First-principles data

W(110) in contact with GaN(11−20) was studied in r²SCAN+rVV10, where its interface spacing equals 1.96 Å.

the interface of BaGe0.25Zr0.75O3 with SrSn0.5Zr0.5O3, (001) orientation, at the in-plane lattice constant of SrSn0.5Zr0.5O3 was studied in a dielectric-dependent hybrid+SOC, where its VBO (BaGe0.25Zr0.75O3 relative to SrSn0.5Zr0.5O3) equals 0.370 eV, its calculated band gap of BaGe0.25Zr0.75O3 equals 5.492 eV and its calculated band gap of SrSn0.5Zr0.5O3 equals 6.703 eV.

Within r²SCAN+rVV10, CuAu(101) in contact with HfSiO4(100) is found to have an interface spacing of 2.06 Å.

Within r²SCAN+rVV10, Al(111) in contact with LiTaO3(11−20) is found to have an interface spacing of 1.88 Å.